Simulation summary

Compound & Space group & System & Theory & Surface energy σ [J/m^2] \\
\hline
orthorhombic Mg₂IrO₄ & Imma & (211) facet & r²SCAN & 1.57 \\